First-principles data

WC predicts that LaGaO3 (Pm-3m) (at 6 GPa) has a theoretical E$_{gap}$ of 3.38 eV. As measured, LaGaO3 (orthorhombic perovskite, Pnma) at ambient pressure has a band gap of 4.4 eV.
PBE+D3(BJ) predicts that WSeS (P-3m1) has a crystallographic density D$_x$ of 8.776 g cm⁻³, an avg. NN distance r$_{NN}$ of 2.472 Å, a cell parameter a of 3.214 Å, a c of 24.94 Å and an average distance from the W site to its 6 nearest neighbors of 2.473 Å.
PET-MAD-S 1.6 (machine-learned potential) predicts that B2 N1 P1 (#160) (-0.8% equibiaxial strain in (11$\bar{2}$0)) has an average volume per atom of 8.7 Å^3/atom.
HSEsol gives In4Te2SeS (P3m1) (remark: doubtful: the step to a band edge, which was taken from another method's bands, may not hold here) a theoretical E$_{gap}$ of 0.47 eV.